DFT results

TASK on r2SCAN geometries run on heavily La-doped ZnO (P6₃mc) at a doping level of 5.9×10²⁰ cm⁻³ (1.39% of Zn replaced), without spin-orbit coupling, periodic arrangement of neutral dopant atoms, undoped bulk r2SCAN cell dimensions (remark: not checked against measurements) finished: band velocity renormalization v/v_undoped at the Fermi surface (corrected for Brillouin-zone folding) = 0.99, spectral weight of the unfolded band at the Fermi surface = 97 %, fraction of the band's weight on lanthanum at the Fermi surface = 0.7 %, projected weight of the undoped band on the atom to be replaced, at the Fermi surface = 0.7 %
DFT-r2SCAN run on AlAs (F-43m) at a substitutional Be doping level of 6.8×10²⁰ cm⁻³ (Al-site dopant fraction x = 3.12%), without spin-orbit coupling, periodic arrangement of neutral dopant atoms, undoped bulk r2SCAN cell dimensions (remark: not checked against measurements) finished: band velocity renormalization v/v_undoped at the Fermi surface (corrected for Brillouin-zone folding) = 1, spectral weight of the unfolded band at the Fermi surface = 97 %, fraction of the band's weight on beryllium at the Fermi surface = 1.1 %, projected weight of the undoped band on the atom to be replaced, at the Fermi surface = 0.5 %
HSE06 on r2SCAN geometries run on P63mc phase of GaN incorporating 1.2×10²¹ Zr atoms per cm³ in place of 2.78% of its Ga atoms, without spin-orbit coupling, periodic arrangement of neutral dopant atoms, undoped bulk r2SCAN cell dimensions (remark: not checked against measurements) finished: band velocity renormalization v/v_undoped at the Fermi surface (corrected for Brillouin-zone folding) = 0.99, spectral weight of the unfolded band at the Fermi surface = 95 %, fraction of the band's weight on zirconium at the Fermi surface = 2.0 %, projected weight of the undoped band on the atom to be replaced, at the Fermi surface = 1.0 %
TASK on r2SCAN geometries run on heavily Sn-doped InN (P6₃mc) at a doping level of 8.9×10²⁰ cm⁻³ (2.78% of In replaced), without spin-orbit coupling, periodic arrangement of neutral dopant atoms, undoped bulk r2SCAN cell dimensions (remark: not checked against measurements) finished: band velocity renormalization v/v_undoped at the Fermi surface (corrected for Brillouin-zone folding) = 1, spectral weight of the unfolded band at the Fermi surface = 98 %, fraction of the band's weight on tin at the Fermi surface = 1.7 %, projected weight of the undoped band on the atom to be replaced, at the Fermi surface = 1.1 %
LAK on r2SCAN geometries run on InGaZnO4 (R3m) with Lu on 11.1% of the Ga sites (1.4×10²¹ cm⁻³), crystal with Ga and Zn in separate layers, periodic array of neutral dopants, at the undoped r2SCAN lattice, no spin-orbit coupling (remark: not checked against measurements) finished: doped-to-undoped conduction band velocity ratio at the filling level for one electron per dopant, corrected for supercell band folding = 1, unfolded CB spectral weight at E_F assuming 1 e⁻ per dopant = 97 %, Lu character of the conduction band at the Fermi level corresponding to one electron per dopant = 1.1 %, host CB weight on the substitution site before doping (at E_F for one electron per dopant) = 1.9 %
TASK on r2SCAN geometries run on Zn2SnO4 (P4122) with In on 12.5% of the Zn sites (3.1×10²¹ cm⁻³), periodic array of neutral dopants, site beside 4 O, at the undoped r2SCAN lattice, site symmetry 2, no spin-orbit coupling (remark: not checked against measurements; another form is close in energy, and other methods may prefer it) finished: band velocity renormalization v/v_undoped at the Fermi surface (corrected for Brillouin-zone folding) = 1.04, spectral weight of the unfolded band at the Fermi surface = 91 %, fraction of the band's weight on indium at the Fermi surface = 16 %, projected weight of the undoped band on the atom to be replaced, at the Fermi surface = 3.1 %
DFT-r2SCAN run on InSb (F-43m) at a substitutional C doping level of 2.3×10²⁰ cm⁻³ (In-site dopant fraction x = 1.56%), periodic dopant array, charge state q = 0, cell fixed to the undoped r2SCAN+rVV10 lattice, no SOC (remark: not checked against measurements) finished: doped-to-undoped conduction band velocity ratio at the filling level for one electron per dopant, corrected for supercell band folding = 0.84, unfolded CB spectral weight at E_F assuming 1 e⁻ per dopant = 87 %, C character of the conduction band at the Fermi level corresponding to one electron per dopant = 1.7 %, host CB weight on the substitution site before doping (at E_F for one electron per dopant) = 0.8 %
DFT-r2SCAN run on GaAlAs2 (P-4m2) with Cd on 12.5% of the Ga sites (1.4×10²¹ cm⁻³), ordered alloy, periodic array of neutral dopants, at the undoped r2SCAN lattice, no spin-orbit coupling (remark: not checked against measurements) finished: band velocity renormalization v/v_undoped at the Fermi surface (corrected for Brillouin-zone folding) = 0.94, spectral weight of the unfolded band at the Fermi surface = 71 %, fraction of the band's weight on cadmium at the Fermi surface = 6.7 %, projected weight of the undoped band on the atom to be replaced, at the Fermi surface = 1.9 %
LAK on r2SCAN geometries run on ZnO (P63mc) with Sc on 1.39% of the Zn sites (5.9×10²⁰ cm⁻³), periodic array of neutral dopants, at the undoped r2SCAN lattice, no spin-orbit coupling (remark: not checked against measurements) finished: band velocity renormalization v/v_undoped at the Fermi surface (corrected for Brillouin-zone folding) = 0.99, spectral weight of the unfolded band at the Fermi surface = 99 %, fraction of the band's weight on scandium at the Fermi surface = 0.6 %, projected weight of the undoped band on the atom to be replaced, at the Fermi surface = 0.7 %
DFT-r2SCAN run on Re-doped InGaZnO₄ (R3m, 11.1% of Ga sites substituted, 1.4×10²¹ cm⁻³), periodically doped crystal, Ga and Zn segregated by layer, neutral dopants in a C_s configuration, cell held at the pristine r2SCAN size and shape, no spin-orbit interaction (remark: not checked against measurements; another form is close in energy, and other methods may prefer it) finished: doped-to-undoped conduction band velocity ratio at the filling level for one electron per dopant, corrected for supercell band folding = 0.95, unfolded CB spectral weight at E_F assuming 1 e⁻ per dopant = 93 %, Re character of the conduction band at the Fermi level corresponding to one electron per dopant = 4.1 %, host CB weight on the substitution site before doping (at E_F for one electron per dopant) = 1.8 %
HSE06 on r2SCAN geometries run on MgZnO₂ (Pmc21) with 12.5% of the Zn sites occupied by In (2.6×10²¹ cm⁻³), ordered alloy, periodic dopants in charge state q = 0, undoped lattice parameters from r2SCAN, w/o SOC (remark: not checked against measurements) finished: band velocity renormalization v/v_undoped at the Fermi surface (corrected for Brillouin-zone folding) = 1.02, spectral weight of the unfolded band at the Fermi surface = 75 %, fraction of the band's weight on indium at the Fermi surface = 26 %, projected weight of the undoped band on the atom to be replaced, at the Fermi surface = 3.9 %
TASK on r2SCAN geometries run on In₂O₃:Br (Ia-3, 4.17% of O sites, [Br] = 1.9×10²¹ cm⁻³), without spin-orbit coupling, periodic arrangement of neutral dopant atoms, undoped bulk r2SCAN cell dimensions (remark: not checked against measurements) finished: band velocity renormalization v/v_undoped at the Fermi surface (corrected for Brillouin-zone folding) = 0.99, spectral weight of the unfolded band at the Fermi surface = 93 %, fraction of the band's weight on bromine at the Fermi surface = 2.2 %, projected weight of the undoped band on the atom to be replaced, at the Fermi surface = 1.9 %
TASK on r2SCAN geometries run on InGaZnO₄ (space group R3m) with 6.25% La substitution on the In sublattice (7.7×10²⁰ cm⁻³), Ga and Zn ordered into separate layers, periodic impurities in the neutral charge state, lattice vectors from r2SCAN before doping, SOC off (remark: not checked against measurements) finished: doped-to-undoped conduction band velocity ratio at the filling level for one electron per dopant, corrected for supercell band folding = 1.01, unfolded CB spectral weight at E_F assuming 1 e⁻ per dopant = 96 %, La character of the conduction band at the Fermi level corresponding to one electron per dopant = 0.2 %, host CB weight on the substitution site before doping (at E_F for one electron per dopant) = 1.7 %
LAK on r2SCAN geometries run on MgZnO2 (Pmc21) with Ga on 3.12% of the Zn sites (6.6×10²⁰ cm⁻³), ordered alloy, periodic array of neutral dopants, at the undoped r2SCAN lattice, no spin-orbit coupling (remark: not checked against measurements) finished: band velocity renormalization v/v_undoped at the Fermi surface (corrected for Brillouin-zone folding) = 1, spectral weight of the unfolded band at the Fermi surface = 98 %, fraction of the band's weight on gallium at the Fermi surface = 2.4 %, projected weight of the undoped band on the atom to be replaced, at the Fermi surface = 1.0 %
r2SCAN on r2SCAN+rVV10 geometries run on 2H-MoTe2 (P63/mmc) with O on 6.25% of the Te sites (1.6×10²¹ cm⁻³), bulk layered crystal, periodic array of neutral dopants, at the undoped r2SCAN+rVV10 lattice, no spin-orbit coupling (remark: not checked against measurements) finished: doped-to-undoped conduction band velocity ratio at the filling level for one electron per dopant, corrected for supercell band folding = 0.66, unfolded CB spectral weight at E_F assuming 1 e⁻ per dopant = 74 %, O character of the conduction band at the Fermi level corresponding to one electron per dopant = 1.3 %, host CB weight on the substitution site before doping (at E_F for one electron per dopant) = 1.0 %
LAK on r2SCAN geometries run on orthorhombic MgZnO₂ (Pmc2₁) doped with Al at 3.12% of the Mg sites, i.e. 6.6×10²⁰ Al per cm³, ordered alloy, periodic dopants in charge state q = 0, undoped lattice parameters from r2SCAN, w/o SOC (remark: not checked against measurements) finished: band velocity renormalization v/v_undoped at the Fermi surface (corrected for Brillouin-zone folding) = 1, spectral weight of the unfolded band at the Fermi surface = 99 %, fraction of the band's weight on aluminum at the Fermi surface = 0.7 %, projected weight of the undoped band on the atom to be replaced, at the Fermi surface = 0.3 %
HSE06 on r2SCAN geometries run on Zn₂SnO₄ (P₄₁₂₂) with 6.25% Si substitution for Zn (1.5×10²¹ cm⁻³), periodic neutral impurity centers of point group 2, first coordination shell of 4 O, pristine r2SCAN lattice vectors, non-SOC calculation (remark: not checked against measurements; another form is close in energy, and other methods may prefer it) finished: band velocity renormalization v/v_undoped at the Fermi surface (corrected for Brillouin-zone folding) = 1.01, spectral weight of the unfolded band at the Fermi surface = 93 %, fraction of the band's weight on silicon at the Fermi surface = 1.1 %, projected weight of the undoped band on the atom to be replaced, at the Fermi surface = 1.6 %
r2SCAN on r2SCAN+rVV10 geometries run on Ge-doped 2H-WSe₂ (P63/mmc) with 2.08% of Se sites substituted (6.7×10²⁰ cm⁻³), non-SOC calculation, bulk layered phase, ordered array of charge-neutral dopants, undoped lattice constants from r2SCAN+rVV10 (remark: not checked against measurements) finished: band velocity ratio to the undoped crystal, valence band, unfolded from the dopant superlattice, at the one-hole-per-dopant level = 0.72, retained spectral weight of the unfolded valence band at the energy corresponding to one hole per dopant = 63 %, share of the band on Ge in the valence band at the level that one hole per dopant would reach = 3.2 %, valence-band projection onto the replaced host atom prior to doping, at the Fermi level of one hole per dopant = 0.5 %
LAK on r2SCAN geometries run on monoclinic β-Ga₂O₃ (C2/m) with 4.17% of the Ga atoms replaced by Lu (1.6×10²¹ cm⁻³), neutral impurity under periodic boundary conditions, site surrounded by 6 O, site-symmetry group m (C_s), cell held at the undoped r2SCAN lattice, without spin-orbit coupling (remark: not checked against measurements) finished: doped-to-undoped conduction band velocity ratio at the filling level for one electron per dopant, corrected for supercell band folding = 1, unfolded CB spectral weight at E_F assuming 1 e⁻ per dopant = 96 %, Lu character of the conduction band at the Fermi level corresponding to one electron per dopant = 0.8 %, host CB weight on the substitution site before doping (at E_F for one electron per dopant) = 2.1 %
TASK on r2SCAN geometries run on SnO₂ (P42/mnm) doped on the O site at an atomic ratio Se/(Se + O) = 1.04% (5.7×10²⁰ cm⁻³), neutral dopants repeated periodically, r2SCAN lattice constants of the undoped host, site symmetry m (C_s), SOC neglected (remark: not checked against measurements; another form is close in energy, and other methods may prefer it) finished: doped-to-undoped conduction band velocity ratio at the filling level for one electron per dopant, corrected for supercell band folding = 0.99, unfolded CB spectral weight at E_F assuming 1 e⁻ per dopant = 98 %, Se character of the conduction band at the Fermi level corresponding to one electron per dopant = 0.9 %, host CB weight on the substitution site before doping (at E_F for one electron per dopant) = 0.5 %
HSE06 on r2SCAN geometries run on cubic ZnS (F-43m) with Al on 3.12% of the Zn sites (8.0×10²⁰ cm⁻³), periodic array of neutral dopants, at the undoped r2SCAN lattice, no spin-orbit coupling (remark: not checked against measurements) finished: band velocity renormalization v/v_undoped at the Fermi surface (corrected for Brillouin-zone folding) = 1.01, spectral weight of the unfolded band at the Fermi surface = 98 %, fraction of the band's weight on aluminum at the Fermi surface = 2.5 %, projected weight of the undoped band on the atom to be replaced, at the Fermi surface = 1.3 %
HSE06 on r2SCAN geometries run on InSb (F-43m) with Ga on 3.12% of the In sites (4.5×10²⁰ cm⁻³), periodic array of neutral dopants, at the undoped r2SCAN+rVV10 lattice, no spin-orbit coupling (remark: not checked against measurements) finished: doped-to-undoped conduction band velocity ratio at the filling level for one electron per dopant, corrected for supercell band folding = 1, unfolded CB spectral weight at E_F assuming 1 e⁻ per dopant = 99 %, Ga character of the conduction band at the Fermi level corresponding to one electron per dopant = 2.7 %, host CB weight on the substitution site before doping (at E_F for one electron per dopant) = 1.7 %
TASK on r2SCAN+rVV10 geometries run on 2H-MoTe2 (P63/mmc) with Ta on 2% of the Mo sites (2.6×10²⁰ cm⁻³), bulk layered crystal, periodic array of neutral dopants, at the undoped r2SCAN+rVV10 lattice, no spin-orbit coupling (remark: not checked against measurements) finished: band velocity renormalization v/v_undoped at the Fermi surface (corrected for Brillouin-zone folding) = 0.93, spectral weight of the unfolded band at the Fermi surface = 71 %, fraction of the band's weight on tantalum at the Fermi surface = 4.4 %, projected weight of the undoped band on the atom to be replaced, at the Fermi surface = 1.4 %
TASK on r2SCAN geometries run on cubic SrTiO3 (Pm-3m) with W on 6.25% of the Ti sites (1.0×10²¹ cm⁻³), periodic array of neutral dopants, at the undoped r2SCAN lattice, no spin-orbit coupling (remark: not checked against measurements) finished: band velocity renormalization v/v_undoped at the Fermi surface (corrected for Brillouin-zone folding) = 1.03, spectral weight of the unfolded band at the Fermi surface = 73 %, fraction of the band's weight on tungsten at the Fermi surface = 8.9 %, projected weight of the undoped band on the atom to be replaced, at the Fermi surface = 6.1 %
HSE06 on r2SCAN geometries run on V-doped InGaZnO₄ (R3m, 11.1% of Ga sites substituted, 1.4×10²¹ cm⁻³), periodically doped crystal, Ga and Zn segregated by layer, neutral dopants in a C_s configuration, cell held at the pristine r2SCAN size and shape, no spin-orbit interaction (remark: not checked against measurements; another form is close in energy, and other methods may prefer it) finished: doped-to-undoped conduction band velocity ratio at the filling level for one electron per dopant, corrected for supercell band folding = 0.97, unfolded CB spectral weight at E_F assuming 1 e⁻ per dopant = 95 %, V character of the conduction band at the Fermi level corresponding to one electron per dopant = 2.4 %, host CB weight on the substitution site before doping (at E_F for one electron per dopant) = 1.8 %
TASK on r2SCAN geometries run on GaP:C (F-43m, [C] = 1.5×10²¹ cm⁻³, 6.25% of the P sublattice), without spin-orbit coupling, periodic arrangement of neutral dopant atoms, undoped bulk r2SCAN cell dimensions (remark: not checked against measurements) finished: band velocity renormalization v/v_undoped at the Fermi surface (corrected for Brillouin-zone folding) = 0.97, spectral weight of the unfolded band at the Fermi surface = 98 %, fraction of the band's weight on carbon at the Fermi surface = 4.0 %, projected weight of the undoped band on the atom to be replaced, at the Fermi surface = 4.6 %
LAK on r2SCAN geometries run on orthorhombic MgZnO₂ (Pmc2₁) doped with F at 1.56% of the O sites, i.e. 6.6×10²⁰ F per cm³, ordered alloy, periodic array of neutral dopants, site beside 2 Mg and 2 Zn, at the undoped r2SCAN lattice, site symmetry m, no spin-orbit coupling (remark: not checked against measurements; another form is close in energy, and other methods may prefer it) finished: band velocity renormalization v/v_undoped at the Fermi surface (corrected for Brillouin-zone folding) = 0.98, spectral weight of the unfolded band at the Fermi surface = 97 %, fraction of the band's weight on fluorine at the Fermi surface = 0.9 %, projected weight of the undoped band on the atom to be replaced, at the Fermi surface = 1.0 %
DFT-r2SCAN run on hafnium-doped anatase TiO₂ (I41/amd), 6.25% Ti-site substitution, 1.8×10²¹ cm⁻³, without spin-orbit coupling, periodic arrangement of neutral dopant atoms, undoped bulk r2SCAN cell dimensions (remark: not checked against measurements) finished: doped-to-undoped conduction band velocity ratio at the filling level for one electron per dopant, corrected for supercell band folding = 1.02, unfolded CB spectral weight at E_F assuming 1 e⁻ per dopant = 92 %, Hf character of the conduction band at the Fermi level corresponding to one electron per dopant = 0.4 %, host CB weight on the substitution site before doping (at E_F for one electron per dopant) = 6.0 %
TASK on r2SCAN geometries run on heavily silicon-doped GaAlAs₂ (P-4m2) with 12.5% aluminum-site substitution (1.4×10²¹ cm⁻³), ordered alloy, periodic dopants in charge state q = 0, undoped lattice parameters from r2SCAN, w/o SOC (remark: not checked against measurements) finished: band velocity renormalization v/v_undoped at the Fermi surface (corrected for Brillouin-zone folding) = 0.99, spectral weight of the unfolded band at the Fermi surface = 91 %, fraction of the band's weight on silicon at the Fermi surface = 5.3 %, projected weight of the undoped band on the atom to be replaced, at the Fermi surface = 1.0 %
LAK on r2SCAN geometries run on Ta-doped anatase TiO₂ (I41/amd) with 3.12% of the Ti sites substituted (9.1×10²⁰ cm⁻³), without spin-orbit coupling, periodic arrangement of neutral dopant atoms, undoped bulk r2SCAN cell dimensions (remark: not checked against measurements) finished: band velocity renormalization v/v_undoped at the Fermi surface (corrected for Brillouin-zone folding) = 1, spectral weight of the unfolded band at the Fermi surface = 99 %, fraction of the band's weight on tantalum at the Fermi surface = 1.0 %, projected weight of the undoped band on the atom to be replaced, at the Fermi surface = 3.0 %
TASK on r2SCAN+rVV10 geometries run on S-doped 2H-WSe₂ (P63/mmc) with 2.08% of Se sites substituted (6.7×10²⁰ cm⁻³), non-SOC calculation, bulk layered phase, ordered array of charge-neutral dopants, undoped lattice constants from r2SCAN+rVV10 (remark: not checked against measurements) finished: doped-to-undoped conduction band velocity ratio at the filling level for one electron per dopant, corrected for supercell band folding = 0.99, unfolded CB spectral weight at E_F assuming 1 e⁻ per dopant = 99 %, S character of the conduction band at the Fermi level corresponding to one electron per dopant = 0.3 %, host CB weight on the substitution site before doping (at E_F for one electron per dopant) = 0.5 %